DFT results

According to PBEsol, Si: silicon with 1 As and 1 B added, and 3 Si removed, structure d24249 has an E_rel (start = 0) of -0.40 eV.